First-principles data

ThCr2Si2-type LaCo2P2 was studied in DFT-PBEsol, where its ρ0λ averaged over transport directions equals 12.70 10⁻¹⁶ Ω m², its ρλ perpendicular to the c-axis equals 12.52 10⁻¹⁶ Ω m² and its bulk resistivity × MFP, c direction equals 13.07 10⁻¹⁶ Ω m².

Co2 Fe1 Mn1 in P4/mmm, #123 was studied in PET-OMat-S (machine-learned potential), where its Voigt–Reuss–Hill shear modulus equals 90.12 GPa, its isotropic Young's modulus in the Voigt–Reuss–Hill (VRH) scheme equals 227.5 GPa, its elastic modulus C11 equals 295.7 GPa, its elastic modulus C12 equals 67.21 GPa, its elastic modulus C13 equals 117.5 GPa and its elastic modulus C33 equals 238.0 GPa.

Ni3 Ru2 Zn1 in P4/mmm, #123 was studied in MACE-MPA-0 (machine-learned potential), where its incompressibility equals 211 GPa.

Na4CaTe2Cl2 in I4/mmm was studied in DFT-PBE, where its CBM effective mass equals 0.29 m_0.

Within MACE-MPA-0 (machine-learned potential), ordered Sn0.25Si0.75O2 in Fmm2, #42 is found to have an atomic volume of 20.2 Å³/atom.

hexagonal-diamond Ge in P63/mmc was studied in DFT-PBE, where its lowest optical-branch frequency at the BZ center (negative for an imaginary mode) equals 52.08 cm-1.

copper thiophosphate in Pmn21, #31 was studied in PBE0, where its calculated min. direct gap equals 3.061 eV.

Within PET-MAD-S 1.6 (machine-learned potential), As2 Ir1 Mg1 in R3m, #160 (at p = 1.5 GPa) is found to have an atomic volume of 22.9 Å³/atom.

ordered Si0.5Ge0.5 in R-3m, #166 ((0001) biaxial strain, ε∥ = +1%, ε⊥ = 0) was studied in PBE0@PBE, where its calculated bandgap energy equals 1.50 eV. As measured, Si0.5Ge0.5 (alloy, amorphous) has an optical gap of 1.45 eV (film, hydrogenated a-Si,Ge:H, about 50 at.% Ge, glow discharge, Tauc plot).

Within DFT-PBE, Ni6PSn2 in P-62m is found to have an incompressibility of 143 GPa.

Within SevenNet-l3i5 (machine-learned potential), MgCuO2 in Cm is found to have a Voigt–Reuss–Hill shear modulus of 20.50 GPa, an isotropic Young's modulus in the Voigt–Reuss–Hill (VRH) scheme of 57.65 GPa, a Hill-averaged Poisson ratio of 0.406, a polycrystalline P-wave velocity of 5.570 km s⁻¹, an aggregate shear-wave velocity VS of 2.212 km s⁻¹ and a θD from the mean sound velocity of 327.0 K.

Within DFT-r2SCAN, Mo1 S9 W2 in Cmmm, #65 is found to have a ρ of 3.765 g cm⁻³, an average nearest-neighbor distance ⟨dNN⟩ of 2.332 Å, a lattice parameter a of 9.069 Å, a lattice constant b of 15.70 Å, a lattice parameter c of 4.659 Å and a mean distance between the sulfur site and the 2 closest atoms of 2.338 Å.